Simulation summary

We ran r2SCAN on triclinic MoBe₈Si₇As₁₂P₄ (P1) and found that its density is 3.88 g/cm³, its energy above competing phases is 78 meV/atom and its cohesive energy is 3.91 eV/atom.
We ran r2SCAN+rVV10 on trigonal Nb₅S₈ (P312) and found that its density is 4.98 g/cm³, its energy above competing phases is 12 meV/atom, its cohesive energy is 5.83 eV/atom and its states at Fermi level is 0.28 per eV per atom.
We ran r2SCAN on CoAl24B7N32 (P1) and found that its density is 3.28 g/cm³, its energy above competing phases is 214 meV/atom and its cohesive energy is 5.80 eV/atom.
We ran r2SCANh on In12V3ReO28 (Imm2) and found that its density is 6.81 g/cm³.
In the lab, GeSe (Pnma) shows a density of 5.6 g/cm³. When α-GeSe (Pnma) is calculated with vdW-DF-cx, the density is 5.61 g/cm³ and the energy above competing phases is 7 meV/atom.
We ran r2SCAN on PaSc3Ru3 (R3m) and found that its density is 8.32 g/cm³, its energy above competing phases is 0 meV/atom, its cohesive energy is 5.95 eV/atom and its states at Fermi level is 0.41 per eV per atom.
We ran r2SCAN on orthorhombic CuZnGaSe₃ (C222) and found that its density is 5.46 g/cm³, its energy above competing phases is 8 meV/atom and its cohesive energy is 3.29 eV/atom.
When cubic Mg₁₇Al₁₂ (I-43m) is calculated with r2SCAN, the density is 2.15 g/cm³, the energy above competing phases is 2 meV/atom, the cohesive energy is 2.51 eV/atom and the states at Fermi level is 0.34 per eV per atom.
We ran optB86b-vdW on Pt3Bi4Te2 (P31m) and found that its density is 11.65 g/cm³, its energy above competing phases is 19 meV/atom and its states at Fermi level is 0.42 per eV per atom.
When orthorhombic BaCaTi₂O₆ (Amm2) is calculated with r2SCAN, the density is 4.82 g/cm³, the energy above competing phases is 31 meV/atom and the cohesive energy is 6.45 eV/atom.
We ran r2SCAN+U on perovskite SrVO₃ and found that its density is 5.45 g/cm³ and its states at Fermi level is 0.272 per eV per atom.
When monoclinic CsAuSiS₃ (C2/m) is calculated with r2SCAN+rVV10, the density is 4.49 g/cm³, the energy above competing phases is -5 meV/atom and the cohesive energy is 4.03 eV/atom.